Calculated properties

transition-state theory on r2SCAN+rVV10 run on amorphous SiO2 with 4.1 OH per nm², RuO4 adsorbed on a full inhibitor layer of HCOOH (bound by HCOOH + OH* → CHO2* + H2O; 4.1 per nm²), less one molecule per cell,, 1.45 nm² cell, gas at 10 Pa (remark: not checked against measurements; one patch of a glass that a learned potential made; the slab has a lower form; with estimated vibrations) finished: log10 of the equilibrium fractional coverage by the intact molecule, ignoring reactions (250 °C) = -5.3